Q: What does r2SCAN meta-GGA give for a Si dangling bond (backed by two Si and one O) with added NH2 near the interface of HfO2/SiO2 on Si(001) (0.5 Å into the Si from interface 4, the lower (001) face of Si against SiO2) (remark: one site in one model; the site was built around H, so may be tight; a lower structure may be missing; its depth differs with its charge; not checked against measurements)?
A: The NH$_{2}$ binding energy (positive = bound) vs. the free radical, charge state 0 before and after is 4.29 eV, the NH$_{2}$ removal energy to a free NH$_{2}$ radical with E$_{F}$ at the silicon valence-band maximum is 4.29 eV, the energy released on binding a free NH$_{2}$ radical, Fermi level at the middle of the Si band gap is 4.29 eV and the ΔE$_{b}$ (positive if bound) vs. free •NH$_{2}$, E$_{F}$ = E$_{c}$ of Si is 4.29 eV.